Compound  Symmetry  Functional  Result
Ba₂AcNbO₆  R3̄  r²SCAN  field gradient Vzz (Nb) 0.39 ×10²¹ V/m²; field gradient's asymmetry (Nb) 0.00; quadrupole coupling size (Nb) 3.03 MHz; highest NQR line (Nb) 0.504 MHz; field gradient Vzz (O) -1.52 ×10²¹ V/m²; field gradient's asymmetry (O) 0.86
Pd₂Ag₃Au  Cmmm  r²SCAN  field gradient Vzz (Pd) 1.70 ×10²¹ V/m²; field gradient's asymmetry (Pd) 0.10; quadrupole coupling size (Pd) 27.1 MHz; highest NQR line (Pd) 8.11 MHz
C₁₁H₁₃NO₃S  P1̄  r2SCAN+rVV10  field gradient Vzz (N) -7.12 ×10²¹ V/m²; field gradient's asymmetry (N) 0.50; quadrupole coupling size (N) 3.52 MHz; highest NQR line (N) 3.08 MHz; field gradient Vzz (S) 19.3 ×10²¹ V/m²; field gradient's asymmetry (S) 0.88
TiCo₄Rh  F4̄3m  r²SCAN  field gradient Vzz (Ti) 0.00 ×10²¹ V/m²; field gradient Vzz (Co) -5.36 ×10²¹ V/m²; field gradient's asymmetry (Co) 0.00; quadrupole coupling size (Co) 54.4 MHz; highest NQR line (Co) 11.7 MHz; field gradient Vzz (Rh) 0.00 ×10²¹ V/m²
BaCeW₂N₆  Amm2  r²SCAN  field gradient Vzz (Ba) 2.28 ×10²¹ V/m²; field gradient's asymmetry (Ba) 0.92; quadrupole coupling size (Ba) 13.0 MHz; highest NQR line (Ba) 7.35 MHz; field gradient Vzz (W) 29.6 ×10²¹ V/m²; field gradient's asymmetry (W) 0.08
V₆FeGe  Pm3̄  r²SCAN  field gradient Vzz (V) -3.81 ×10²¹ V/m²; field gradient's asymmetry (V) 0.51; quadrupole coupling size (V) 4.79 MHz; highest NQR line (V) 0.999 MHz; field gradient Vzz (Fe) 0.00 ×10²¹ V/m²; field gradient Vzz (Ge) 0.00 ×10²¹ V/m²
Rb₃Pb₂PaO₆  P3̄m1  r²SCAN  field gradient Vzz (Pb) -38.4 ×10²¹ V/m²; field gradient's asymmetry (Pb) 0.00; field gradient Vzz (Pa) -5.60 ×10²¹ V/m²; field gradient's asymmetry (Pa) 0.00; field gradient Vzz (O) 5.37 ×10²¹ V/m²; field gradient's asymmetry (O) 0.10
CuAlP₂S₆  R3  r2SCAN+rVV10  field gradient Vzz (Cu) 5.93 ×10²¹ V/m²; field gradient's asymmetry (Cu) 0.00; quadrupole coupling size (Cu) 31.5 MHz; highest NQR line (Cu) 15.8 MHz; field gradient Vzz (Al) -0.188 ×10²¹ V/m²; field gradient's asymmetry (Al) 0.00
AgHfO(AsO₄)  C2/c  r²SCAN  field gradient Vzz (Ag) -9.89 ×10²¹ V/m²; field gradient's asymmetry (Ag) 0.78; field gradient Vzz (Hf) -42.3 ×10²¹ V/m²; field gradient's asymmetry (Hf) 0.28; quadrupole coupling size (Hf) 3448 MHz; highest NQR line (Hf) 733 MHz
Mg₅TiIn₂  Amm2  r²SCAN  field gradient Vzz (Ti) -1.01 ×10²¹ V/m²; field gradient's asymmetry (Ti) 0.18; quadrupole coupling size (Ti) 6.03 MHz; highest NQR line (Ti) 1.29 MHz
CuZn5Ga  C2/c  r²SCAN  field gradient Vzz (Cu) -2.19 ×10²¹ V/m²; field gradient's asymmetry (Cu) 0.31; quadrupole coupling size (Cu) 11.6 MHz; highest NQR line (Cu) 5.91 MHz; field gradient Vzz (Ga) 6.22 ×10²¹ V/m²; field gradient's asymmetry (Ga) 0.50
Sr₂CaPd₆Pt₃  R3̄m  r²SCAN  field gradient Vzz (Sr) 1.13 ×10²¹ V/m²; field gradient's asymmetry (Sr) 0.00; quadrupole coupling size (Sr) 8.33 MHz; highest NQR line (Sr) 1.39 MHz; field gradient Vzz (Ca) 3.96 ×10²¹ V/m²; field gradient's asymmetry (Ca) 0.00
Sc₆MnIn₂  P6̄2m  r²SCAN  field gradient Vzz (Mn) 4.84 ×10²¹ V/m²; field gradient's asymmetry (Mn) 0.00; quadrupole coupling size (Mn) 38.6 MHz; highest NQR line (Mn) 11.6 MHz; field gradient Vzz (In) 18.9 ×10²¹ V/m²; field gradient's asymmetry (In) 0.00
CrMnB₃  Cmcm  r²SCAN  field gradient Vzz (Cr) 2.29 ×10²¹ V/m²; field gradient's asymmetry (Cr) 0.36; quadrupole coupling size (Cr) 8.31 MHz; highest NQR line (Cr) 4.24 MHz; field gradient Vzz (Mn) -0.89 ×10²¹ V/m²; field gradient's asymmetry (Mn) 0.57
Li3Nb7O19  P63/m  r²SCAN  field gradient Vzz (Li) -0.51 ×10²¹ V/m²; field gradient's asymmetry (Li) 0.39; quadrupole coupling size (Li) 0.494 MHz; highest NQR line (Li) 0.253 MHz
NiCo₂RhO₆  R3  r2SCAN+U  field gradient Vzz (Ni) -0.11 ×10²¹ V/m²; field gradient's asymmetry (Ni) 0.00; quadrupole coupling size (Ni) 0.445 MHz; highest NQR line (Ni) 0.222 MHz; field gradient Vzz (Rh) -2.30 ×10²¹ V/m²; field gradient's asymmetry (Rh) 0.00